Computed values

Crystal & Symmetry & Case & Method & Remark & Result \\
\hline
trigonal Pd$_{2}$Al$_{3}$ & #164 & vacancy–O defect pair (V$_{Al}$–O$_{i}$), one Al removed from the 2d site & PBEsol + defect scattering theory & not checked against measurements; only metastable, as the same atoms are lower as a pair & direction-averaged residual resistivity per atomic percent in the dilute limit 26.1 μΩ cm per at.% \\
orthorhombic Al$_{6}$Re & #63 & vacancy–O defect pair (V$_{Al}$–O$_{i}$), vacancy on the 8g Al site, in a hole beside the vacant site & LAK + defect scattering theory & not checked against measurements; only the initial slope, as a whole at.% may add far less & direction-averaged residual resistivity per atomic percent in the dilute limit 69.4 μΩ cm per at.% \\
orthorhombic Cu$_{3}$Al & #59 & O at a vacancy of Cu near Cu on Al's site, with b the longer of the a and b axes & PBEsol + defect scattering theory & not checked against measurements & direction-averaged residual resistivity per atomic percent in the dilute limit 15.3 μΩ cm per at.% \\
tetragonal Pt$_{2}$Si (diplatinum silicide) & #139 & defect formed when N substituted on the Pt site rearranges & LAK + defect scattering theory & not checked against measurements; a host atom left its site as it relaxed & direction-averaged residual resistivity per atomic percent in the dilute limit 19.8 μΩ cm per at.% \\
cubic AuAl$_{2}$ (purple plague) & #225 & C at a vacancy of Au near Au on Al's site & r2SCAN + defect scattering theory & not checked against measurements; less reliable, as a host atom has left its site; spin-orbit coupling would change it & dilute-limit defect resistivity per at.% 16.2 μΩ cm per at.% \\
hexagonal Zr$_{4}$Al$_{3}$ & #191 & one excess Zr atom, on an Al site, having kicked out the Al atom & r2SCAN + defect scattering theory & not checked against measurements; less reliable, as a host atom has left its site & direction-averaged residual resistivity per atomic percent in the dilute limit 89.8 μΩ cm per at.%; dilute-limit defect resistivity per at.% for current along a 115 μΩ cm per at.%; c-axis residual resistivity per atomic percent in the dilute limit 39.8 μΩ cm per at.% \\
PtAl2 & Fm-3m & N at a vacancy of Pt near Pt on Al's site & r2SCAN + defect scattering theory & not checked against measurements & dilute-limit defect resistivity per at.% 17.9 μΩ cm per at.% \\
cubic Al$_{2}$Lu & #227 & vacancy–N defect pair (V$_{Lu}$–N$_{i}$) & r2SCAN + defect scattering theory & not checked against measurements & dilute-limit defect resistivity per at.% 47.3 μΩ cm per at.% \\
cubic RuAl (ruthenium aluminide) & #221 & rearranged defect that replaces one Al with O & PBEsol + defect scattering theory & not checked against measurements; it's magnetic in only some functionals & dilute-limit defect resistivity per at.% 15.6 μΩ cm per at.% \\
orthorhombic LuSi (lutetium monosilicide) & #63 & vacancy–C defect pair (V$_{Lu}$–C$_{i}$), in a hole beside the vacant site & PBEsol + defect scattering theory & not checked against measurements; probably only metastable against splitting into two defects & direction-averaged residual resistivity per atomic percent in the dilute limit 76.2 μΩ cm per at.% \\
ZrSi & Cmcm & added Zr atom, having taken the site of one Si, which it pushed off & RPBE + defect scattering theory & not checked against measurements; may not be converged with the cell's size; less reliable, as a host atom has left its site & direction-averaged residual resistivity per atomic percent in the dilute limit 73.2 μΩ cm per at.% \\
tetragonal Al$_{3}$Ti (titanium trialuminide) & #139 & one excess Ti atom, on the Al sublattice, displacing the host Al, D0_22 type & RPBE + defect scattering theory & not checked against measurements; a host atom left its site as it relaxed & direction-averaged residual resistivity per atomic percent in the dilute limit 33.9 μΩ cm per at.% \\
cubic CoSi$_{2}$ (cobalt disilicide) & #225 & vacancy–Ta defect pair (V$_{Co}$–Ta$_{i}$), in a hole beside the vacant site & LAK + defect scattering theory & not checked against measurements; probably only metastable against splitting into two defects & dilute-limit defect resistivity per at.% 19.1 μΩ cm per at.% \\
rhombohedral Al$_{5}$Mo & #167 & vacancy–N defect pair (V$_{Al}$–N$_{i}$), Al vacancy at Wyckoff 18e & LAK + defect scattering theory & not checked against measurements; probably only metastable against splitting into two defects & direction-averaged residual resistivity per atomic percent in the dilute limit 29.7 μΩ cm per at.% \\
Al5W & P6322 & interstitial C next to a vacancy of Al, vacancy on the 6g Al site & r2SCAN + defect scattering theory & not checked against measurements; only the initial slope, as a whole at.% may add far less & direction-averaged residual resistivity per atomic percent in the dilute limit 51.3 μΩ cm per at.%; dilute-limit defect resistivity per at.% for current along a 46.2 μΩ cm per at.%; c-axis residual resistivity per atomic percent in the dilute limit 61.4 μΩ cm per at.% \\
cubic Al$_{3}$Li & #221 & one excess Al atom, on a Li site, having kicked out the Li atom & LAK + defect scattering theory & not checked against measurements; less reliable, as a host atom has left its site & dilute-limit defect resistivity per at.% 4.53 μΩ cm per at.% \\